Computed values

formula  symmetry  system  functional  remark  surface formation energy [J m⁻²]
HfTi2Al4  I4/mmm  (101) surface, 12.4 Å film  SOGGA  -  2.03
W2MoGe2Si4  I4mm  (110) surface, 4.6 Å film  DFT-PBEsol  -  2.23
InNiSb(110) slab  #216  film 4.4 angstroms in thickness  SG4  doubtful: it includes the strain energy of another functional's geometry  0.87
VSi2O6(001) slab  #15  film 5.0 angstroms in thickness  hybrid DFT (HSE06)  doubtful: it includes the strain energy of another functional's geometry  1.52
In2TeS(110) slab  #31  film 12.5 angstroms in thickness  DFT (r2SCAN)  -  0.21
LaZnPO(101) slab  #129  film 7.3 angstroms in thickness  AM05  doubtful: it includes the strain energy of another functional's geometry  0.97
RuSn(110) slab  #221  film 9.0 angstroms in thickness  DFT (r2SCAN)  -  1.08
Ag2CdI4(101) slab  #121  film 11.3 angstroms in thickness  HISS  doubtful: it includes the strain energy of another functional's geometry  0.08
LiGdO2(001) slab  #62  film 7.9 angstroms in thickness  DFT-PBEsol  -  1.80
Ga5N2P3(100) slab  #44  film 3.6 angstroms in thickness  hybrid DFT (HSE06)  -  0.55
Sc4RhNi2  R-3m  (0001) surface, 14.4 Å film  DFT (LDA)  doubtful: it includes the strain energy of another functional's geometry  1.30
CsHg2GaTe4(001) slab  #23  film 4.7 angstroms in thickness  PET-OMat-S (machine-learned potential)  -  0.07
IrNiSi4(11-20) slab  #166  film 5.9 angstroms in thickness  DFT-PBEsol  -  1.56
KCuSe(11-20) slab  #194  film 8.2 angstroms in thickness  DFT-PBEsol  -  0.40
MgHg2Zn2Te5(100) slab  #119  film 6.7 angstroms in thickness  PET-OMat-S (machine-learned potential)  -  0.20
PdAl3(100) slab  #62  film 13.4 angstroms in thickness  PET-OMAD-S (machine-learned potential)  -  1.48